{"formula": "Pd₇Pb", "sg": "Fm3̄m, #225", "xc": "DFT-r2SCAN", "mean density of states in a window of roughly ±0.2 eV centred on E_F [states/eV per atom]": 1.185, "polycrystalline shear modulus in the Voigt-Reuss-Hill approximation [GPa]": 36.51, "E_Hill [GPa]": 102.0, "elastic stiffness c11 [GPa]": 186.9, "elastic stiffness c12 [GPa]": 153.6, "elastic stiffness c44 [GPa]": 61.28}